DFT results

Task: estimate the r2SCAN result for SrCu3Ge4O12 (space group Im-3) (remark: doubtful: two programs disagree under PBEsol).
Answer: bulk modulus 228 GPa

Task: estimate the r2SCAN+D3(BJ) result for Nb2Sn2S7Se (space group P3m1).
Answer: density 4.712 g/cm³, mean distance to the nearest neighbour 2.545 Å, lattice constant a 3.469 Å, lattice constant c 24.58 Å and mean distance from the Sn site to its 6 nearest neighbours 2.571 Å

Q: What does N12 give for Cd2HfTiO6 (space group R3) (remark: doubtful)?
A: The mean electron effective mass is 1.50 m_e.

Task: estimate the HSE06 result for Ge2TeS3 (space group C2).
Answer: shortest distance from Ge to its first shell of neighbours 2.231 Å and longest distance from Ge to its first shell of neighbours 2.239 Å

Q: What does LDA give for CeNi2Al3 (space group P6/mmm)?
A: The density of states within about 0.2 eV of the Fermi level is 0.904 states/eV per atom.

Task: estimate the MS1 result for D03 Cu3Al (uniaxial strain ε = -0.5% along [111]).
Answer: density of states within about 0.2 eV of the Fermi level 0.258 states/eV per atom, mean Fermi velocity 12.05 10⁵ m/s, energy relative to the unstrained cell 0.597 meV/atom and uniaxial stress, positive in tension -1.456 GPa

Task: estimate the r2SCAN+D3(BJ) result for ZrVS2Se2 (space group P-6m2).
Answer: net magnetic moment 0.18 μB/atom

Q: What does OFR2 give for WMnFeZn (space group F-43m)?
A: The density of states within about 0.2 eV of the Fermi level is 0.849 states/eV per atom, the mean Fermi velocity is 1.799 10⁵ m/s, the spin polarisation near the Fermi level is -81.27 % and the largest spin moment on one atom is 0.795 μB.

Q: What does rev-vdW-DF2 give for Ti2WMoS8 (space group Imm2)?
A: The volume is 18.4 Å³/atom.

Q: What does HSE06 give for InBi (space group P4/nmm) (uniaxial strain ∥ [110]: +2%, transverse dimensions constant) (remark: doubtful: the k-mesh, or the interpolation on it, may be too coarse)?
A: The density of states within about 0.2 eV of the Fermi level is 0.115 states/eV per atom.

Q: What does PET-MAD-S 1.6 (machine-learned potential) give for Sr2AuZn (space group P21/m) (+1.5% biaxial strain in the (001) plane, other dimensions held)?
A: The energy relative to the unstrained cell is 3.090 meV/atom and the mean in-plane stress, positive in tension is 1.057 GPa.

Task: estimate the r2SCAN result for Ti3Co4 (space group I4/mmm).
Answer: density of states within about 0.2 eV of the Fermi level 0.595 states/eV per atom, spin polarisation near the Fermi level -12.03 %, shear modulus (Hill average) 87.67 GPa, Young's modulus (Hill average) 221.5 GPa, elastic constant C11 259.5 GPa and elastic constant C12 105.9 GPa

Q: What does HLE17 give for B4BiAsSb2 (space group Amm2) (+0.8% biaxial strain in the (001) plane)?
A: The onset of strong absorption (10 per μm) is 2.452 eV, the reflectance at 589 nm is 35.72 %, the refractive index at 589 nm is 3.963, the extinction coefficient at 589 nm is 0.163, the refractive index at 193 nm is 1.726 and the extinction coefficient at 193 nm is 3.102.

Q: What does r2SCAN give for MgHg2Zn3Te6 (space group Pmm2) (pressurized to 2 GPa)?
A: The hole mass (harmonic mean over directions) is 0.228 m_e.

Task: estimate the PBEsol result for Ni12AlSi3 (space group P4/mmm) (uniaxial strain ε = +3% along [001]).
Answer: volume 10.6 Å³/atom

Task: estimate the r2SCAN result for epsilon-Fe2N-type W2C (+2% (11-20) biaxial strain).
Answer: refractive index at 589 nm 3.405 and refractive index at 193 nm 2.232

Q: What does r2SCAN+SOC give for ZrIrSi (space group Pnma)?
A: The formation energy is -1.20 eV/atom.

Q: What does HSE06 give for PbSn4ZnSe6 (space group P2/m)?
A: The density of states within about 0.4 eV of the Fermi level is 0.041 states/eV per atom.

Q: What does r2SCAN give for Zr3Ti3Sn2Pb (space group P-62m)?
A: The formation energy is -0.42 eV/atom.

Q: What does PBEsol give for Ta8Ru (space group I4/mmm) (+3% biaxial strain in (100), no Poisson relaxation)?
A: The density of states within about 0.2 eV of the Fermi level is 1.032 states/eV per atom, the energy relative to the unstrained cell is 44.57 meV/atom and the mean in-plane stress, positive in tension is 13.04 GPa.

Q: What does r2SCAN+D3(BJ) give for La2OS2 (space group P4/nmm)?
A: The formation energy is -2.97 eV/atom.

Q: What does r2SCAN give for AgAuCu3In (space group P3m1)?
A: The density of states within about 0.2 eV of the Fermi level is 0.274 states/eV per atom.

Task: estimate the PBEsol result for Sn4S3Te (space group C2/m).
Answer: formation energy -0.39 eV/atom

Q: What does MACE-MPA-0 (machine-learned potential) give for ReAu3Cu (space group C2/c) (-2% biaxial strain in the (100) plane)?
A: The volume is 16.0 Å³/atom.